Formula & Space group & Theory & Volume [Å³/atom] \\
\hline
AuMoZr$_2$ & P4/mmm & MACE-MPA-0 (machine-learned potential) & 19.2 \\